First-principles data

OFR2 gives Ca2Ir2Al3 [C2/m] a density of states within about 0.2 eV of the Fermi energy of 0.461 states/eV per atom.

DFT (PBEsol) gives the (110) surface of ScAgZn2 [F-43m, no. 216] (slab thickness = 9.0 Å) a density of states within about 0.2 eV of the Fermi energy of 0.528 states/eV per atom.